Computed values

P42/mbc PdSe(100) on R-3m GaGeTe(0001) was studied in r2SCAN+rVV10, where its interface separation energy equals 0.42 J m⁻², its minimum interfacial distance equals 2.75 Å and its interface dipole equals 0.95 eV.
Nb (100) [Im-3m] with a HfZrO4 (001) [P-1] overlayer was studied in r2SCAN+rVV10 (remark: an idealized interface; this method failed its lab check), where its inverse interfacial capacitance density in the static limit equals -1.4 m²/F and its ΔEOT (relaxed ions) equals -0.5 Å.
a BaSrTi2O6 (100) [I4mm] [perovskite (110)]/AlInP2 (112) [P-4m2] [zincblende (110)] stack was studied in r2SCAN+rVV10 with HSE06 band edges, where its VBO (BaSrTi2O6 relative to AlInP2) equals -3.09 eV and its CBO (BaSrTi2O6 relative to AlInP2) equals -1.97 eV.
ZrSe2 (0001) [P-3m1] with a GeTe (11-20) [R3m] overlayer was studied in r2SCAN+rVV10, where its interface separation energy equals 0.30 J m⁻², its minimum interfacial distance equals 3.31 Å and its interface dipole equals -0.63 eV.